DFT (PBEsol) gives a neutral O interstitial in SiSn (Cm) (30-atom cell, Si-rich) a formation energy E_f of -3.85 eV. SevenNet-0 (machine-learned potential) gives neutral Si_{Ge} in Pt₄GeSi₃ (Pmc2₁, orthorhombic) (32-atom host supercell, chemical potentials taken from the elemental phases) a formation energy E_f of -0.31 eV. PET-OMat-S (machine-learned potential) gives a neutral N interstitial in Co3S4 (I41/amd) (28-atom cell, Co-rich) a formation energy E_f of 2.22 eV. DFT (PBE) predicts that neutral V_{O} (4-fold site) in Rb₂Hf₂O₅ (rubidium hafnium oxide) (P4/mmm, tetragonal) (36-atom host supercell, chemical potentials taken from the elemental phases) has a formation energy E_f of 6.14 eV.